hybrid DFT (HSE06) predicts that the neutral point defect Li(i) in hexagonal CuY3SiSe7 (P63) (24-atom cell, from the pure elements) (remark: doubtful: it includes the strain energy of another functional's geometry) has a defect formation energy of 0.8 eV.
mBEEF gives a neutral Hf vacancy in HfZrTiPd2Ni2As4 (Pm) (44-atom cell, from the pure elements) (remark: doubtful: it includes the strain energy of another functional's geometry) a defect formation energy of 3.3 eV.
DFT (r2SCAN) gives the neutral point defect Pd(In) in cubic Pd-Cu-In compound PdCu4In (F-43m) (24-atom cell, from the pure elements) a defect formation energy of 0.3 eV.
r2SCAN+D3(BJ) predicts that the neutral point defect Va(Ca) (site 2 of 2) in monoclinic strontium calcium yttrium selenide SrCa2YSe4 (P2/m) (32-atom cell, from the pure elements) has a defect formation energy of 2.2 eV.
DFT (r2SCAN) predicts that the neutral point defect Va(K) in cubic K3TeH (Pm-3m) (40-atom cell, from the pure elements) has a defect formation energy of 2.7 eV.
r2SCAN+D4 gives a neutral C vacancy in Al4CN2O (I-42m) (40-atom cell, from the pure elements) a defect formation energy of 4.3 eV.
DFT (r2SCAN) predicts that a neutral Zr-on-Al antisite in ZrCr2Al4 (I4/mmm) (28-atom cell, from the pure elements) has a defect formation energy of 1.7 eV.
DFT (PBEsol) gives the neutral point defect S(Hf) in a sheet of hafnium titanium sulfide Hf2TiS6 (36-atom cell, from the pure elements) a defect formation energy of 5.8 eV.